Simulation summary

According to HISS, O vacancy in the vicinity of the a-InGaZn₄O₇/a-Al₂O₃ interface (within non-crystalline Al₂O₃, 0.7 Å from interface no. 1) (remark: one site in one model; a metastable level in HSE06; includes a wider rearrangement of the stack; the same calculation in HSE06 missed its lab check) has a (+1/0) charge transition level above the VBM of amorphous InGaZn₄O₇ of 3.10 eV.
According to TASK, interstitial O near the interface of amorphous HfO2 on amorphous InGaZn4O7 (4.3 Å into the amorphous HfO2 from interface 1, bonded to 2 Hf + 1 O at charge +2, bonded to 3 Hf at charge -2) (remark: one site in one model; the glass itself may hold the carrier; not converged with the cell's size; the same calculation in HSE06 missed its lab check) has a (+1/0) charge transition level above the VBM of amorphous InGaZn₄O₇ of 0.36 eV.